formula, system, method, remark, C_Q (e²qQ/h) of ¹⁷O [MHz], EFG asymmetry parameter η
amorphous-phase InGaZnO4, "O atom (bonded to 1 In, 1 Ga and 1 Zn; 3.63 Å from the defect) at an O vacancy (charge 0; the missing O was bonded to 2 In and 2 Zn; nearest metals In at 1.4 Å, Zn at 1.8 Å, In at 2.4 Å, Zn at 2.8 Å and In at 3.8 Å)", r2SCAN meta-GGA, such values missed their lab check; a learned potential made the glass, 4.85, 0.78